Computed values

* (101)-oriented alpha-cristobalite SiO$_2$ with a silanol number of 4.9 OH/nm2 (all single silanols), reaction Si-O-H* + GaMe3 → Si-O-GaMe2* + CH4 (next cycle's ligand exchange; following O-H* + SiCl4 → O-SiCl3* + HCl and then O-SiCl3* + H2O → O-SiCl2(OH)* + HCl and then O-SiCl2(OH)* + H2O → O-SiCl(OH)2* + HCl and then O-SiCl(OH)2* + H2O → O-Si(OH)3* + HCl; the grafted Si is bonded to one O of the surface), simulation box cross-sectional area: 1.63 nm2: transition-state theory on HSE06-D3(BJ)//r2SCAN+rVV10 with a ωB97M-V cluster correction (remark: r2SCAN+rVV10 missed its lab check on barriers) common logarithm of the rate coefficient in s⁻¹ for reaction from the adsorbed state at T = 300 °C 5.8, common logarithm of the rate coefficient in s⁻¹ for reaction from the adsorbed state at T = 400 °C 6.8
* Si vacancy near the Al$_2$O$_3$/4H-SiC(0001) interface, Si-face (0001) 4H-SiC/Al$_2$O$_3$ interface 1, 0.8 Å into the 4H-SiC, 3C+1O coordination: r2SCAN meta-GGA (remark: one site in one model; the defect moves or rebonds away from this site; includes a wider rearrangement of the stack; a broken-symmetry spin state; the same calculation in HSE06 missed its lab check) disproportionation energy U_eff for 2 D^q → D^(q+1) + D^(q−1), q = 0 -0.93 eV, disproportionation energy U_eff for 2 D^q → D^(q+1) + D^(q−1), q = -1 0.61 eV
* hydroxylated hexagonal La$_2$O$_3$(0001) at a coverage of 10.0 OH per nm², band of the La-O stretch of O bonded to Hf and three La (mixed with the La-O stretch of OH bonded to three La; the lower in wavenumber of 2 such; one mode per cell) at the reacting site after the step O-H* + O-HfCl3* → (O)2HfCl2* + HCl (earlier: HfCl4 binds at O-H and loses Cl as HCl), computational cell 1.2 nm² in area: GGA-PBEsol (remark: not checked against measurements; one of several forms of this termination; the product may have lower forms; less sure, as it couples to atoms that were held) IR band intensity per simulation cell (electric field along the surface normal) 0.4 km/mol
* monolayer H-WTe2 on a polar monolayer of α-In2Se3-type Ga2S3, 1×1 on 1×1 cells, the polar layer strained to fit, the polar layer's dipole away from H-WTe2, which lies on its sixfold side: rev-vdW-DF2 with spin-orbit coupling (remark: not checked against measurements; rough, as the gap is nearly or fully closed) E$_{VBM}$(K) − E$_{vac}$ (top side) -4.673 eV, layer-projected weight of the valence band maximum (VBM) on layer 1 from the bottom 4 %, layer-projected weight of the valence band maximum (VBM) on layer 2 from the bottom 96 %, M-valley conduction band edge E$_c$ relative to the vacuum level on the upper side -4.672 eV, proportion of the conduction-band-edge state localised in layer 1 from the bottom 93 %, proportion of the conduction-band-edge state localised in layer 2 from the bottom 7 %
* α-Al$_2$O$_3$, Mg dopant on an Al site paired with a N dopant on an O site, charge +3, spin 1/2, about C1 symmetry, nucleus: N with 2 O at 1.34 to 1.35 Å and 1 Mg at 2.11 Å, part of the defect and with the most spin: HSE06 hybrid DFT p-orbital spin population in the atom's PAW sphere 0.480 electrons
* cubic GaSb (space group F$\bar{4}$3m, cubic), sheared along [001] on (110), cell otherwise free to relax: r2SCAN meta-GGA τ$_{true}$(γ = 1.4%) 0.61 GPa, τ$_{true}$(γ = 3.5%) 1.52 GPa, τ$_{true}$(γ = 7%) 3.01 GPa, τ$_{true}$(γ = 10.5%) 4.46 GPa, τ$_{true}$(γ = 14%) 5.74 GPa, τ$_{true}$(γ = 17.5%) 6.91 GPa
* an O vacancy near the interface of nitrided SiO2 on 4H-SiC(11-20), 4.6 Å into the amorphous SiO2 from interface 1, at a site bonded to 2 Si: TASK (remark: one site in one model; a metastable level in HSE06; the same calculation in HSE06 missed its lab check) ε(+2/+1) − E$_{VBM}$, 4H-SiC 0.44 eV
* OH-terminated monoclinic HfO$_2$(001) (7.6 bridging OH nm⁻²), band of the Mo-O stretch of O bonded to Mo (one mode per cell) at the reacting site after the step O-H* + MoO2Cl2 → O-MoO2Cl* + HCl, computational cell 1.1 nm² in area: GGA-PBEsol (remark: such values missed their lab check in r2SCAN+rVV10; the product may have lower forms) ω$_{harm}$ 977 cm-1
* Ge, Al substitutional paired with a S substitutional, lowest-energy structure taken separately for each charge: DD-r2SCAN lowest eigenvalue of the elastic dipole tensor in charge state 0 (positive for lattice expansion) -1.9 eV, middle principal value of the elastic dipole tensor P$_{ij}$ at q = 0 (positive = expands the crystal) 4.4 eV, largest eigenvalue of the defect force-dipole tensor at charge 0 (positive when the defect expands the lattice) 4.4 eV
* amorphous GaZnO_x (Ga/Zn = 5/1), O atom (bonded to 3 Ga at 1.83 to 1.92 Å) (the highest in coupling of 3 such), quenched structure 6, no defects: HSE06 on r2SCAN geometries (remark: such values missed their lab check; a learned potential made the glass) nuclear quadrupole coupling constant C_Q of ¹⁷O 6.30 MHz
* α-SnO (space group P4/nmm), Y on Sn's site next to Y on Sn's site, charge 0, atom: O with 2 Y at 2.10 to 2.17 Å, 1 Sn at 2.31 Å and 1 O at 2.70 Å, part of the defect: r2SCAN ΔSCF (remark: such values missed their lab check) O 1s core-level binding energy shift from the defect-free crystal -0.73 eV, initial-state contribution to the O 1s core-level shift relative to the perfect crystal -0.99 eV, screening contribution to the O 1s binding-energy shift with respect to the pristine crystal 0.26 eV
* regular Ga-O bond near the interface of SiO$_2$-covered polar GaN faces, 0.0 Å into the GaN from interface 1, the Ga face, (0001), of GaN against SiO2, total charge 0, reaction: among the atoms of Ga-O + HF, a step that breaks Ga-O, Ga-F and O-H and forms Ga-F, Ga-O and O-H: r2SCAN meta-GGA (remark: one path at one site in one model; may include a change elsewhere in the stack; not checked against measurements) formation energy of the initial state from the neutral site and gas-phase HF -1.11 eV, energy change from the isolated neutral site and gaseous HF to the final state -1.76 eV
* cubic Mo$_3$Si (space group Pm$\bar{3}$n, cubic), Ru dissolved, element-rich limits at μ$_i$ = μ$_i$(pure element) or where a vacancy formation energy reaches zero, other compounds neglected: r2SCAN meta-GGA (remark: not checked against measurements) Mo-rich equilibrium activation enthalpy of interstitial diffusion, with its most stable site as the zero of energy 7.00 eV, Si-rich equilibrium activation enthalpy of interstitial diffusion, with its most stable site as the zero of energy 7.44 eV
* Al on Ga's site with added H near the interface of amorphous SiO2 on β-Ga2O3(-201), β-Ga$_2$O$_3$, 2.5 Å from interface 1: HSE06 hybrid DFT (remark: one site in one model; not checked against measurements) binding energy (positive if bound) relative to interstitial H 5.2 Å into the β-Ga2O3 (Fermi level at mid-gap of β-Ga2O3) 0.12 eV, binding energy (positive if bound) relative to interstitial H 5.2 Å into the β-Ga2O3 (Fermi level at the CBM of β-Ga2O3) -0.18 eV
* transfer of one oxygen atom from HCHO* to the surface, leaving CH$_2$*, on Ru(0001) initially covered with 1.9 Cp rings/nm², slab area 1.59 × 10⁻¹⁴ cm² per cell: harmonic transition-state theory on rev-vdW-DF2 (remark: this method missed its lab check on clean surfaces' barriers; any barrier to entering the layer is left out) log10 of the unblocked reaction probability per gas-surface encounter at 300 °C (no blocking by the layer) -0.1
* amorphous InGaZnO4 of low density (4.75 g/cm³), O atom (neighbours Zn at 1.86 Å (which has 4 O), Zn at 1.91 Å (4 O), In at 2.05 Å (3 O); 5.09 Å from the defect) at an O vacancy holding one H (charge 0; as H on metal; the missing O was bonded to 1 Ga and 2 Zn; nearest metals Ga at 1.7 Å, Zn at 2.8 Å, Zn at 2.8 Å, In at 3.0 Å and In at 3.6 Å): HSE06 on r2SCAN geometries (remark: a learned potential made the glass; this form is never the stable one in HSE06) spin-up minus spin-down s-electron count in the atomic PAW sphere 0.007 electrons, p-orbital spin population in the atom's PAW sphere 0.054 electrons